Computed values

r2SCAN+rVV10 with HSE06 band edges predicts that Imma Zn2SnO4(001) [spinel (100)] on Imma SiB3(100), fit 3 has a valence band offset of Zn2SnO4 with respect to SiB3 of -1.73 eV and a conduction band offset of Zn2SnO4 with respect to SiB3 of -1.10 eV.
r2SCAN gives In2TeO6 (P42/mnm, no. 136) a density ρ of 6.77 g/cm3, a decomposition energy (negative if stable) of 24 meV per atom and an energy of cohesion of 4.24 eV per atom.
a dielectric-dependent hybrid + SOC predicts that the β-(InxGa1−x)2O3 (x = 0.125)/β-(AlxGa1−x)2O3 (x = 0.75) heterojunction grown on β-Al0.5Ga1.5O3(010) (remark: this method failed a lab check: barrier for holes) has a valence band offset of β-In0.25Ga1.75O3 with respect to β-Al1.5Ga0.5O3 of 0.120 eV.
r2SCAN+rVV10 predicts that CaS(100) grown on ThO2(111) has a work of separation (WoS) of 0.542 J/m^2, a shortest distance across the interface of 2.52 Å and an interfacial dipole energy of 0.217 eV.